Computed values

Compound  Symmetry  System  Theory  Remark  Classical barrier for hole capture at charge state -2 (configuration-coordinate diagram) [eV]  Nonradiative hole capture barrier in the Marcus approximation, charge state -2 before capture [eV]
monoclinic HfO2  P21/c  In on Hf's site next to Lu on Hf's site, net spin 1 μB at charge -1 and 0 μB at charge -2, in a metastable form at charge -1  r2SCAN  one charge is never the lowest (negative U); the pair isn't bound at some charges; depends on the cell's size; the host also self-traps holes; from an extrapolated curve; such barriers missed their lab check, and real ones can be far lower  0.00  0.00